First-principles data

Task: estimate the PBEsol ΔSCF on r²SCAN+rVV10 geometries result for a surface Mo atom (bonded to 10 Mo, and to C of the adsorbate; level with the adsorbate-free surface's top heavy atom; one of 3 alike) beside the adsorbed product of the step NMe2* → NMe* + CH3* (earlier: NMe2 is adsorbed alone) on bare Mo(110) slab (coverage = 0.89/nm2) (remark: its lab check passed, but had no case like this; the product may have lower forms).
Answer: core-level Mo 3d5/2 binding energy (from the Fermi level, calibrated to one measured line) 227.74 eV and core-level Mo 3d5/2 binding-energy shift (relative to the substrate's own line) -0.16 eV